DFT results

TlRbPb<sub>2</sub>I<sub>6</sub> [P4/mmm] / DFT (PBEsol) / mean atomic volume 48.0 Å3/atom
FeCo<sub>2</sub>NiB<sub>4</sub> [Pm] / MACE-MPA-0 (machine-learned potential) / mean atomic volume 7.8 Å3/atom
WSe<sub>3</sub> [P4/nmm] / DFT (PBE) (remark: doubtful: it includes the strain energy of another functional's geometry) / ΔH<sub>f</sub> 0.17 eV/atom
YSc<sub>2</sub>InN<sub>4</sub> [Pmm2], +1% (001) biaxial strain / r2SCAN meta-GGA / longest In bond length in the first coordination shell 2.418 Å / strain perpendicular to the (001) plane -0.511 %
Cs<sub>2</sub>HfZrBr<sub>6</sub> [P-3m1] / r2SCAN meta-GGA (remark: doubtful: it includes the strain energy of another functional's geometry) / ΔH<sub>f</sub> -1.67 eV/atom
MoSTe [R3m], +2.4% biaxial strain in (0001), no Poisson relaxation / vdW-DF-cx / E<sub>strain</sub> 15.56 meV/atom / avg. in-plane stress (+ = tension) 4.713 GPa
ScBN2 [P4/mmm] / PET-OMAD-S (machine-learned potential) / lowest zone-centre optic mode frequency (negative when imaginary) -720.3 cm⁻¹
Hg<sub>2</sub>Nb<sub>2</sub>O<sub>7</sub> [Fd-3m], +1% (001) biaxial strain / MACE-MPA-0 (machine-learned potential) / E<sub>strain</sub> 1.695 meV/atom / avg. in-plane stress (+ = tension) 1.943 GPa
Ag<sub>2</sub>MnSn [Fm-3m] / TPSS / mean atomic volume 18.1 Å3/atom
Cd2Al3InSe8 [C2] / DFT (PBEsol) / mean atomic volume 25.9 Å3/atom
GaAlAsSb [P3m1] / HSE06 hybrid DFT / calculated electronic band gap 1.10 eV
NbMo<sub>3</sub>S<sub>8</sub> [P-6m2], uniaxial strain ∥ [0001]: +1.5%, transverse dimensions constant / GFN1-xTB (tight binding) (remark: doubtful: it relaxed to a cell whose proportions differ from the given one's by over 8%) / mean density of states in a window of roughly ±0.4 eV centred on E<sub>F</sub> 0.228 states/eV per atom / E<sub>strain</sub> 1.005 meV/atom / uniaxial normal stress (compression negative) 1.181 GPa